Calculated properties

3C-SiC (F-43m), B on C's site next to P on Si's site, 3C polytype, charge 0, C3v symmetry, atom: the defect's B, with 1 P and 3 Si as neighbours / DFT (r2SCAN) / ωE (stiffest axis, all other atoms clamped) 817 cm⁻¹ / single-atom vibrational frequency along the axis of intermediate stiffness with all other atoms frozen 788 cm⁻¹ / lowest principal Einstein frequency of the atom with the rest of the lattice held fixed 787 cm⁻¹
wurtzite GaN (P63mc), F on N's site next to Li on Ga's site, charge 0, Cs symmetry, atom: the defect's F, with 3 Ga and 1 Li as neighbours / DFT (r2SCAN) / ωE (stiffest axis, all other atoms clamped) 274 cm⁻¹ / single-atom vibrational frequency along the axis of intermediate stiffness with all other atoms frozen 260 cm⁻¹ / lowest principal Einstein frequency of the atom with the rest of the lattice held fixed 230 cm⁻¹
diamond (C), O_C–O_C pair, charge -2, C2h symmetry, atom: the other of the defect's two O, with 2 C as neighbours / DFT (r2SCAN) / ωE (stiffest axis, all other atoms clamped) 970 cm⁻¹ / single-atom vibrational frequency along the axis of intermediate stiffness with all other atoms frozen 785 cm⁻¹ / lowest principal Einstein frequency of the atom with the rest of the lattice held fixed 448 cm⁻¹
zinc-blende InP (F-43m), Sn_In–P_In pair, charge +1, Cs symmetry, atom: the defect's P, with 3 P as neighbours / DFT (r2SCAN) / ωE (stiffest axis, all other atoms clamped) 316 cm⁻¹ / single-atom vibrational frequency along the axis of intermediate stiffness with all other atoms frozen 316 cm⁻¹ / lowest principal Einstein frequency of the atom with the rest of the lattice held fixed 226 cm⁻¹
bixbyite In2O3, N_O–Ga_In pair, charge 0, C1 symmetry, atom: the defect's N, with 1 Ga, 3 In and 1 O as neighbours / RPBE at r2SCAN's lattice / ωE (stiffest axis, all other atoms clamped) 570 cm⁻¹